Calculated properties

At the r²SCAN shifted to the HSE06 gap level, K$_{2}$AgAcF$_{8}$ (space group P$\bar{1}$, #2) shows a refractive index at 589 nm for light polarized at 42° to b of 1.45, an index of refraction at 589 nm for light polarized 36° from the c-axis of 1.66 and a real part of the refractive index at 589 nm with the electric field 35° off the a axis of 1.70. According to r²SCAN+rVV10 shifted to the HSE06 gap, Zn$_{4}$MnTe$_{4}$Se (space group I$\bar{4}$, #82) has an ordinary refractive index at 589 nm of 2.94 and a c-axis refractive index at 589 nm of 2.93. At the r²SCAN shifted to the HSE06 gap + spin-orbit coupling level, BaU$_{2}$O$_{7}$ (space group I4$_{1}$/amd, #141) shows an ordinary refractive index at 589 nm of 2.17 and a c-axis refractive index at 589 nm of 1.90. At the r²SCAN+rVV10 shifted to the HSE06 gap level, KCmGeS$_{4}$ (space group P2$_{1}$, #4) shows a refractive index at 589 nm nearly normal to the ab plane of 2.27, a n$_{b}$(589 nm) of 2.34 and a real part of the refractive index at 589 nm with the electric field 4° off the a axis of 2.40.